Simulation summary

At the AM05 level, SrPdO2 (P4/mmm, no. 123) (ε_biax = +2% in the (100) plane) shows a calculated E_gap of 0.00 eV.
According to rev-vdW-DF2, WMoO4 (Cm) (at 1 GPa) has a calculated E_gap of 0.74 eV.
At the DFT (PBEsol) level, Y2Fe2AlSb (Amm2, no. 38) shows a calculated E_gap of 0.00 eV.
At the DFT-LDA level, Cr2ZrTiN4 (Pmm2, no. 25) shows a calculated E_gap of 0.00 eV.
At the HSE06@PBE level, 4H-SiC (P63mc) (+3.6% shear strain between [11-20] and [1-100]) shows a calculated E_gap of 2.87 eV. Measurements on unstrained SiC (4H, P63mc) find a band gap of 3.2 eV (298 K).
According to rev-vdW-DF2, CuSn3O4 (P4mm, no. 99) (ε_biax = +1.5% in the (100) plane) has a calculated E_gap of 0.00 eV.
According to DFT (PBEsol), Ta6CN5 (P2/m, no. 10) has a calculated E_gap of 0.00 eV.
According to DFT (PBEsol), Fe6SnGeC2 (P4/mmm, no. 123) has a calculated E_gap of 0.00 eV.
At the HSE06 hybrid DFT level, hafnium vanadate (HfV2O7) (Pa-3, no. 205) (ε_biax = +0.8% in the (111) plane) shows a calculated E_gap of 4.04 eV.
At the HSE06@PBE level, Mg4TeO7 (F-43m, no. 216) (ε_biax = -1.2% in the (001) plane) shows a calculated E_gap of 2.45 eV.
According to HSE06@PBE, Zn4SSe2Te (I-4, no. 82) (uniaxial [100] strain of +2.25%, laterally clamped) has a calculated E_gap of 1.95 eV.
According to HSE06 hybrid DFT, Ca2TiSnO6 (P4/mmm) (on the lattice of Pb2TiSnO6) has a calculated E_gap of 3.20 eV.